Computed values

Crystal & Space group & Case & Method & E_form [eV] \\
\hline
InYAl2N4 & P3m1 & neutral Y vacancy, under +3% of biaxial strain in the (0001) plane (on the ordered crystal's own axes), 32-atom cell, from the pure elements & PET-OMat-S (machine-learned potential) & 8.80 \\